DFT results

According to r2SCAN shifted to the HSE06 gap, Ba3CdPu2O9 (P-3m1) has a long-wavelength index of refraction of 2.09, a high-frequency relative permittivity of 4.36, an index of refraction at 589 nm of 2.15, a birefringence Δn at long wavelengths of 0.023, a birefringence value (Δn) at λ = 589 nm of 0.024 and an Abbe value of 23.
According to r2SCAN shifted to the HSE06 gap, RbGa2P5O16 (Pc) has a long-wavelength index of refraction of 1.57, a high-frequency relative permittivity of 2.47, an index of refraction at 589 nm of 1.58, a birefringence Δn at long wavelengths of 0.010, a birefringence value (Δn) at λ = 589 nm of 0.011 and an Abbe value of 82.
At the r2SCAN shifted to the HSE06 gap level, Cu2S3Ti (Cc, no. 9) shows a long-wavelength index of refraction of 3.33, a high-frequency relative permittivity of 11.1, an index of refraction at 589 nm of 4.78, a birefringence Δn at long wavelengths of 0.314, a birefringence value (Δn) at λ = 589 nm of 0.937 and an energy at which direct absorption first reaches 1 per micrometre of 1.54 eV.
According to r2SCAN shifted to the HSE06 gap, CdF6Te (R-3, no. 148) has a long-wavelength index of refraction of 1.67, a high-frequency relative permittivity of 2.79, an index of refraction at 589 nm of 1.71, a birefringence Δn at long wavelengths of 0.018, a birefringence value (Δn) at λ = 589 nm of 0.019 and an Abbe value of 25.
According to r2SCAN+rVV10 shifted to the HSE06 gap, CsLiSe2Sn (C2/m, no. 12) has a long-wavelength index of refraction of 2.27, a high-frequency relative permittivity of 5.15, an index of refraction at 589 nm of 2.49, a birefringence Δn at long wavelengths of 0.116, a birefringence value (Δn) at λ = 589 nm of 0.181 and an energy at which direct absorption first reaches 1 per micrometre of 1.97 eV.
At the r2SCAN+rVV10 shifted to the HSE06 gap level, BiCsGeTe3 (P21/m, no. 11) shows a long-wavelength index of refraction of 3.36, a high-frequency relative permittivity of 11.3, an index of refraction at 589 nm of 3.74, a birefringence Δn at long wavelengths of 0.748, a birefringence value (Δn) at λ = 589 nm of 0.802 and an energy at which direct absorption first reaches 1 per micrometre of 1.47 eV.
According to r2SCAN shifted to the HSE06 gap, RbHg2O2 (P-1) has a long-wavelength index of refraction of 2.15, a high-frequency relative permittivity of 4.63, an index of refraction at 589 nm of 2.31, a birefringence Δn at long wavelengths of 0.256, a birefringence value (Δn) at λ = 589 nm of 0.358 and an Abbe value of 7.5.
According to r2SCAN shifted to the HSE06 gap, Na2O6RuSc2 (C2/m, no. 12) has a long-wavelength index of refraction of 2.00, a high-frequency relative permittivity of 3.98, an index of refraction at 589 nm of 2.09, a birefringence Δn at long wavelengths of 0.259, a birefringence value (Δn) at λ = 589 nm of 0.334 and an energy at which direct absorption first reaches 1 per micrometre of 2.34 eV.
At the r2SCAN shifted to the HSE06 gap level, K2LiO4Re (I-4, no. 82) shows a long-wavelength index of refraction of 1.89, a high-frequency relative permittivity of 3.56, an index of refraction at 589 nm of 1.95, a birefringence Δn at long wavelengths of 0.091, a birefringence value (Δn) at λ = 589 nm of 0.091 and an Abbe value of 15.
At the r2SCAN shifted to the HSE06 gap level, AuBaSScSe2 (Cmcm, no. 63) shows a long-wavelength index of refraction of 2.76, a high-frequency relative permittivity of 7.61, an index of refraction at 589 nm of 3.09, a birefringence Δn at long wavelengths of 0.140, a birefringence value (Δn) at λ = 589 nm of 0.213 and an energy at which direct absorption first reaches 1 per micrometre of 1.96 eV.
According to r2SCAN shifted to the HSE06 gap, Mg2Na2S6U (C2/m, no. 12) has a long-wavelength index of refraction of 2.31, a high-frequency relative permittivity of 5.35, an index of refraction at 589 nm of 2.52, a birefringence Δn at long wavelengths of 0.187, a birefringence value (Δn) at λ = 589 nm of 0.292 and an energy at which direct absorption first reaches 1 per micrometre of 2.63 eV.
According to r2SCAN+rVV10 shifted to the HSE06 gap, ordered BaTe0.5Se0.5 (P4/mmm, no. 123) has a long-wavelength index of refraction of 2.27, a high-frequency relative permittivity of 5.14, an index of refraction at 589 nm of 2.45, a birefringence Δn at long wavelengths of 0.005, a birefringence value (Δn) at λ = 589 nm of 0.011 and an energy at which direct absorption first reaches 1 per micrometre of 2.76 eV.
At the r2SCAN+rVV10 shifted to the HSE06 gap level, FrI5K4 (Immm, no. 71) shows a long-wavelength index of refraction of 1.72, a high-frequency relative permittivity of 2.97, an index of refraction at 589 nm of 1.76, a birefringence Δn at long wavelengths of 0.005, a birefringence value (Δn) at λ = 589 nm of 0.006 and an Abbe value of 27.
At the r2SCAN+rVV10 shifted to the HSE06 gap level, AgBa2InTe5 (Cmc21, no. 36) shows a long-wavelength index of refraction of 3.00, a high-frequency relative permittivity of 8.98, an index of refraction at 589 nm of 3.54, a birefringence Δn at long wavelengths of 0.734, a birefringence value (Δn) at λ = 589 nm of 1.463 and an energy at which direct absorption first reaches 1 per micrometre of 1.31 eV.
According to r2SCAN+rVV10 shifted to the HSE06 gap, Br5ClCs2Ta (I4mm, no. 107) has a long-wavelength index of refraction of 1.91, a high-frequency relative permittivity of 3.65, an index of refraction at 589 nm of 1.97, a birefringence Δn at long wavelengths of 0.014, a birefringence value (Δn) at λ = 589 nm of 0.005 and an energy at which direct absorption first reaches 1 per micrometre of 1.59 eV.
According to r2SCAN+rVV10 shifted to the HSE06 gap, HfSe3 (P21/m) has a long-wavelength index of refraction of 3.09, a high-frequency relative permittivity of 9.55, an index of refraction at 589 nm of 3.66, a birefringence Δn at long wavelengths of 0.755, a birefringence value (Δn) at λ = 589 nm of 1.144 and an energy at which direct absorption first reaches 1 per micrometre of 1.58 eV.
At the r2SCAN shifted to the HSE06 gap level, I2LiO8V (P21/c, no. 14) shows a long-wavelength index of refraction of 2.11, a high-frequency relative permittivity of 4.47, an index of refraction at 589 nm of 2.19, a birefringence Δn at long wavelengths of 0.241, a birefringence value (Δn) at λ = 589 nm of 0.275 and an Abbe value of 21.
At the r2SCAN shifted to the HSE06 gap level, H8K2N4Zn (P21/c, no. 14) shows a long-wavelength index of refraction of 1.63, a high-frequency relative permittivity of 2.67, an index of refraction at 589 nm of 1.66, a birefringence Δn at long wavelengths of 0.032, a birefringence value (Δn) at λ = 589 nm of 0.043 and an Abbe value of 31.
According to r2SCAN+U+rVV10 shifted to the HSE06 gap, Cl6MnRbSe (P1, no. 1) has a long-wavelength index of refraction of 2.03, a high-frequency relative permittivity of 4.10, an index of refraction at 589 nm of 1.92, a birefringence Δn at long wavelengths of 0.354, a birefringence value (Δn) at λ = 589 nm of 0.656 and an energy at which direct absorption first reaches 1 per micrometre of 1.38 eV.
At the r2SCAN+rVV10 shifted to the HSE06 gap level, As4Ba2Sr (Fdd2, no. 43) shows a long-wavelength index of refraction of 3.04, a high-frequency relative permittivity of 9.22, an index of refraction at 589 nm of 3.75, a birefringence Δn at long wavelengths of 0.329, a birefringence value (Δn) at λ = 589 nm of 1.350 and an energy at which direct absorption first reaches 1 per micrometre of 1.43 eV.
At the r2SCAN shifted to the HSE06 gap level, Bi2O5Ti (Cmc21, no. 36) shows a long-wavelength index of refraction of 2.21, a high-frequency relative permittivity of 4.89, an index of refraction at 589 nm of 2.29, a birefringence Δn at long wavelengths of 0.023, a birefringence value (Δn) at λ = 589 nm of 0.031 and an Abbe value of 23.
According to r2SCAN+rVV10 shifted to the HSE06 gap, Br6CeCsNa (P-31c, no. 163) has a long-wavelength index of refraction of 1.76, a high-frequency relative permittivity of 3.11, an index of refraction at 589 nm of 1.87, a birefringence Δn at long wavelengths of 0.003, a birefringence value (Δn) at λ = 589 nm of 0.008 and an energy at which direct absorption first reaches 1 per micrometre of 2.88 eV.
At the r2SCAN+rVV10 shifted to the HSE06 gap level, BiCsTe3Zn (Cmcm, no. 63) shows a long-wavelength index of refraction of 3.30, a high-frequency relative permittivity of 10.9, a birefringence Δn at long wavelengths of 0.903, a birefringence value (Δn) at λ = 589 nm of 0.711, an energy at which direct absorption first reaches 1 per micrometre of 1.17 eV and a calculated onset energy in excess of the band gap E_g of 0.26 eV.
At the r2SCAN shifted to the HSE06 gap level, AuCa8P5 (I-4, no. 82) shows a long-wavelength index of refraction of 3.03, a high-frequency relative permittivity of 9.18, an index of refraction at 589 nm of 3.87, a birefringence Δn at long wavelengths of 0.078, a birefringence value (Δn) at λ = 589 nm of 0.081 and an energy at which direct absorption first reaches 1 per micrometre of 1.86 eV.